Calculated properties

[DFT (PBEsol)] Li2KICl2 (I-42m, tetragonal) (remark: doubtful): hole mass (harmonic mean over directions) = 1.972 m_e
[OFR2] VMn3Se6 (R-3), +1.6% biaxial strain in the (0001) plane: theoretical band gap = 0.00 eV
[r2SCAN meta-GGA] NpBr4 (I41/amd, tetragonal), biaxial ε∥ = +2.25%, (100) plane: largest spin moment on one atom = 3.097 μB, energy relative to the unstrained cell = 6.359 meV/atom, mean in-plane stress, positive in tension = 1.340 GPa
[r2SCAN meta-GGA] LaAu2ZnPb (P4/nmm, tetragonal): density = 11.26 g/cm³, mean distance to the nearest neighbour = 2.801 Å, lattice constant a = 4.913 Å, lattice constant c = 9.837 Å, mean distance from the Pb site to its 5 nearest neighbours = 2.881 Å